Simulation summary

dehydrated amorphous SiO2 surface exposing strained silicon atoms and bearing 1.4 free OH groups per square nanometer, C atom (bonded to 2 H and 2 C; one of 2 alike) of intact adsorbed BuNH2, adsorption density 0.69 nm⁻²; HSE06 ΔSCF on r²SCAN+rVV10 geometries (remark: not checked against measurements; one small patch, and a learned potential made the glass; the surface is metastable, as it has a lower form); core-level C 1s binding-energy shift (relative to C bonded to 2 H and 2 C in gaseous BuNH2, 1.52 and 1.52 Å from its heavy neighbours) 0.26 eV
pristine Rh(111), C atom (in C2H5; bonded to 3 H and C) of reacted ZnEt2 (split into C2H5Zn (on Rh) and C2H5 (on Rh)), adsorption density 1.01 nm⁻²; RPBE ΔSCF on r²SCAN+rVV10 geometries (remark: not checked against measurements; other products may be lower); C 1s core-level shift vs. C bonded to 3 H and C in gaseous DEZ (adsorbate-free surface work function added) -1.23 eV
amorphous InGaZnO4 with 6.9 OH per nm², C atom (bonded to 3 H and C) of intact adsorbed EtSH, coverage 0.86 per nm²; r²SCAN ΔSCF on r²SCAN+rVV10 geometries (remark: not checked against measurements; one small patch, and a learned potential made the glass; the surface is metastable, as it has a lower form); C 1s core-electron binding energy shift (ΔCEBE) from C bonded to 3 H and C in an isolated EtSH molecule -0.45 eV; initial-state part of the C 1s shift (relative to C bonded to 3 H and C in gaseous EtSH) 0.72 eV; final-state (screening) part of the C 1s shift (relative to C bonded to 3 H and C in gaseous EtSH) -1.17 eV
bare TiN(100), C atom (bonded to H and 2 C, and to Ti of the surface) of intact adsorbed CoCp(CO)2, coverage 0.86 per nm²; PBEsol ΔSCF on r²SCAN+rVV10 geometries (remark: not checked against measurements; partly dissociated, with a bond stretched by over 18%); core-level C 1s binding-energy shift (relative to C bonded to H, 2 C and Co in gaseous CoCp(CO)2, after adding the adsorbate-free surface's work function) -4.06 eV
Si0.5Ge0.5(100)-(2×1), with one H on each dimer atom, C atom (in C2H2F3O2; bonded to H, 2 O and C) of reacted CF3COOH (turned into C2H2F3O2 (with H from the slab, on Si)), coverage 0.82 per nm²; HSE06 ΔSCF on r²SCAN+rVV10 geometries (remark: not checked against measurements; one random arrangement of the alloy; other products may be lower); C 1s binding energy shift relative to C bonded to 2 O and C in gas-phase CF3COOH -3.33 eV
bare RuAl(110), C atom (bonded to 2 H, N and C; C-N 1.46 Å, C-C 1.52 Å) of intact adsorbed SiH3(NEt2), coverage 1.00 per nm²; r²SCAN ΔSCF on r²SCAN+rVV10 geometries (remark: not checked against measurements; at best metastable, as a reacted form is lower); core-level C 1s binding-energy shift (relative to C bonded to 2 H, N and C in gaseous SiH3(NEt2), after adding the adsorbate-free surface's work function) -1.03 eV; initial-state part of the C 1s shift (relative to C bonded to 2 H, N and C in gaseous SiH3(NEt2), after adding the adsorbate-free surface's work function) 0.95 eV; final-state (screening) part of the C 1s shift (relative to C bonded to 2 H, N and C in gaseous SiH3(NEt2), after adding the adsorbate-free surface's work function) -1.98 eV
hydroxylated wurtzite ZnO(0001) with a bridging OH density of 5.6 × 10¹⁴ cm⁻², C atom (in CH4InO; bonded to 3 H and In) of the adsorbed product of the step O-InMe2* + H2O → O-InMe(OH)* + CH4 (earlier: InMe3 binds at O-H and loses Me as CH4), adsorption density 0.92 nm⁻²; r²SCAN ΔSCF on r²SCAN+rVV10 geometries (remark: not checked against measurements; the slab has an unscreened polarization field; the product may have lower forms); ΔBE(C 1s) vs. C bonded to 3 H and In in InMe3(g) -1.66 eV; initial-state part of the C 1s shift (relative to C bonded to 3 H and In in gaseous InMe3) -0.59 eV; final-state (screening) part of the C 1s shift (relative to C bonded to 3 H and In in gaseous InMe3) -1.07 eV
β-Si3N4(0001) (6.0 NH2/nm², 6.0 NH/nm²), C atom (in C5H7O2, which has no bond to the surface; bonded to H and 2 C) of reacted acetylacetone (enol) (split into C5H7O2 (with no bond to the surface) and H (on N)), adsorption density 0.67 nm⁻²; PBEsol ΔSCF on r²SCAN+rVV10 geometries (remark: not checked against measurements; other products may be lower); ΔBE(C 1s) vs. C bonded to H and 2 C in Hacac(g) -2.47 eV
(2×1)-reconstructed Si(100) surface with each dimer atom capped by one H, C atom (in C6H19AlN3; bonded to 3 H and N; C-N 1.48 Å; one of 2 alike) of reacted Al(NMe2)3 (turned into C6H19AlN3 (with H from the slab, on Si)), adsorption density 0.85 nm⁻²; PBEsol ΔSCF on r²SCAN+rVV10 geometries (remark: not checked against measurements; other products may be lower); C 1s XPS chemical shift from C bound to 3 H and one N in gas-phase Al[N(CH3)2]3 -0.20 eV
pristine Ru(0001), C atom (in C10H9Ru; bonded to 2 C and Ru, and to Ru of the surface) of reacted RuCp2 (split into C10H9Ru (on Ru) and H (on Ru)), adsorption density 0.99 nm⁻²; RPBE ΔSCF on r²SCAN+rVV10 geometries (remark: not checked against measurements; other products may be lower); binding-energy shift ΔEB of the C 1s level from that of C bound to H, 2 C and Ru in gaseous Cp2Ru after addition of the adsorbate-free surface's work function φ -0.90 eV
clean (0001) face of Al2O3 in the alpha phase, C atom (in CH3; bonded to 3 H, and to Al of the surface) of reacted AlMe2(OiPr) (split into C4H10AlO (on Al and O) and CH3 (on Al)), adsorption density 0.73 nm⁻²; HSE06 ΔSCF on r²SCAN+rVV10 geometries (remark: not checked against measurements; other products may be lower); C 1s core-level shift with respect to C bound to 3 H and Al in gaseous dimethylaluminum isopropoxide -0.71 eV
Ir(111), with a quarter layer of O in fcc hollows (2×2), C atom (bonded to 3 H and Si; one of 3 alike) of intact adsorbed SiHMe3, coverage 0.98 per nm²; PBEsol ΔSCF on r²SCAN+rVV10 geometries (remark: not checked against measurements; at best metastable, as a reacted form is lower); core-level C 1s binding-energy shift (relative to C bonded to 3 H and Si in gaseous SiHMe3, after adding the adsorbate-free surface's work function) -0.43 eV
bare NiAl(110), C atom (bonded to 2 H, and to 2 Ni and Al of the surface) of intact adsorbed CH2, coverage 1.08 per nm²; RPBE ΔSCF on r²SCAN+rVV10 geometries (remark: not checked against measurements); C 1s CLS relative to C coordinated to 4 H in an isolated CH4 molecule, with the pre-adsorption surface work function added -3.12 eV
SiO2 on 4H-SiC(11-20), C atom (bonded to 1 C at 1.31 Å and 2 Si at 1.83 to 1.84 Å; bonded to the added C; 6.4 Å into the 4H-SiC from the interface) at interstitial C (charge +1; spin moment 1 μB; 7.3 Å into the 4H-SiC from the interface) in a stack; r²SCAN ΔSCF on HSE06 geometries (remark: atoms' shifts narrowly missed their lab check; one small model of the interface; the mean of any spin-split line); C 1s core-level shift relative to the mean binding energy inside defect-free 4H-SiC 0.84 eV
bare (-111) surface of monoclinic HfO2, C atom (bonded to 3 H and Al, and to Hf of the surface) of intact adsorbed AlMe2Cl, adsorption density 0.76 nm⁻²; HSE06 ΔSCF on r²SCAN+rVV10 geometries (remark: not checked against measurements); ΔEB(C 1s) relative to gaseous Me2AlCl (reference C bound to 3 H and Al) -1.10 eV
C (Fd-3m), interstitial H, charge -1, atom: C with 1 H at 1.16 Å and 3 C at 1.47 Å, 1.2 Å from the defect; HSE06 ΔSCF on r²SCAN geometries (remark: such values missed their lab check; it made C-H's shift too negative); C 1s BE shift vs. pristine crystal -4.15 eV
pristine Co(0001), C atom (in C4H4S; bonded to H and 2 C, and to Co of the surface; C-C 1.43 to 1.45 Å, C-surface Co 2.30 Å) of reacted thiophene (rearranged), adsorption density 1.19 nm⁻²; RPBE ΔSCF on r²SCAN+rVV10 geometries (remark: not checked against measurements; other products may be lower); core-level C 1s binding-energy shift (relative to C bonded to H and 2 C in gaseous thiophene, after adding the adsorbate-free surface's work function) -1.02 eV
bare W(110), C atom (bonded to 3 H and N; one of 8 alike) of intact adsorbed Hf(NMe2)4, coverage 0.88 per nm²; RPBE ΔSCF on r²SCAN+rVV10 geometries (remark: not checked against measurements; at best metastable, as a reacted form is lower; the hole is probably overscreened in this small cell; a charge-transfer final state, so the main line may lie higher); binding-energy shift ΔEB of the C 1s level from that of C bound to 3 H and N in gaseous Hf[N(CH3)2]4 after addition of the adsorbate-free surface's work function φ 0.17 eV
bare TiSi2 (001) substrate (C54 phase), C atom (bonded to 3 H and C; 2.9 Å above the adsorbate-free surface's top heavy atom) of intact adsorbed acetone, adsorption density 0.64 nm⁻²; r²SCAN ΔSCF on r²SCAN+rVV10 geometries (remark: not checked against measurements; the thin slab distorts; the surface is metastable, as it has a lower form); core-level C 1s binding-energy shift (relative to C bonded to 3 H and C in gaseous acetone, after adding the adsorbate-free surface's work function) -2.30 eV; initial-state part of the C 1s shift (relative to C bonded to 3 H and C in gaseous acetone, after adding the adsorbate-free surface's work function) 0.04 eV; final-state (screening) part of the C 1s shift (relative to C bonded to 3 H and C in gaseous acetone, after adding the adsorbate-free surface's work function) -2.34 eV
bare GaAs(110), C atom (in CH3; bonded to 3 H, and to Ga of the surface) of reacted InMe3 (split into C2H6In (on As) and CH3 (on Ga)), coverage 0.74 per nm²; r²SCAN ΔSCF on r²SCAN+rVV10 geometries (remark: not checked against measurements; other products may be lower); ΔBE(C 1s) vs. C bonded to 3 H and In in InMe3(g) -1.33 eV; initial-state part of the C 1s shift (relative to C bonded to 3 H and In in gaseous InMe3) 0.39 eV; final-state (screening) part of the C 1s shift (relative to C bonded to 3 H and In in gaseous InMe3) -1.72 eV
bare Ge(100), with buckled dimers (p(2×2)), C atom (bonded to 3 H and C) of intact adsorbed EtSH, coverage 0.78 per nm²; r²SCAN ΔSCF on r²SCAN+rVV10 geometries (remark: not checked against measurements); C 1s core-electron binding energy shift (ΔCEBE) from C bonded to 3 H and C in an isolated EtSH molecule -0.65 eV; initial-state part of the C 1s shift (relative to C bonded to 3 H and C in gaseous EtSH) 1.01 eV; final-state (screening) part of the C 1s shift (relative to C bonded to 3 H and C in gaseous EtSH) -1.66 eV
clean AlN(10-10) slab, C atom (in C2H5O; bonded to 2 H, O and C) of reacted EtOH (split into C2H5O (on Al) and H (on N)), adsorption density 1.08 nm⁻²; r²SCAN ΔSCF on r²SCAN+rVV10 geometries (remark: not checked against measurements; other products may be lower); core-level C 1s binding-energy shift (relative to C bonded to 2 H, O and C in gaseous EtOH) -1.45 eV; initial-state part of the C 1s shift (relative to C bonded to 2 H, O and C in gaseous EtOH) 0.02 eV; final-state (screening) part of the C 1s shift (relative to C bonded to 2 H, O and C in gaseous EtOH) -1.47 eV
pristine Al(111), C atom (bonded to 3 H and O) of intact adsorbed MeOH, adsorption density 0.91 nm⁻²; r²SCAN ΔSCF on r²SCAN+rVV10 geometries (remark: not checked against measurements); core-level C 1s binding-energy shift (relative to C bonded to 3 H and O in gaseous MeOH, after adding the adsorbate-free surface's work function) -1.21 eV; initial-state part of the C 1s shift (relative to C bonded to 3 H and O in gaseous MeOH, after adding the adsorbate-free surface's work function) 1.55 eV; final-state (screening) part of the C 1s shift (relative to C bonded to 3 H and O in gaseous MeOH, after adding the adsorbate-free surface's work function) -2.76 eV
hydroxylated (-111) face of monoclinic-phase ZrO2 bearing 4.5 bridging OH groups per square nanometer, C atom (bonded to H, N and C; one of 2 alike) of intact adsorbed pyridine, adsorption density 0.75 nm⁻²; PBEsol ΔSCF on r²SCAN+rVV10 geometries (remark: not checked against measurements); core-level C 1s binding-energy shift (relative to C bonded to H, N and C in gaseous pyridine) -0.69 eV